Task: estimate the r2SCAN+SOC result for CaZn4Si3 (space group P4/mmm).
Answer: calculated band gap 0.00 eV

Q: What does BLYP give for TiMoIr3Co3 (space group P-4m2)?
A: The energy of formation is -0.34 eV per atom.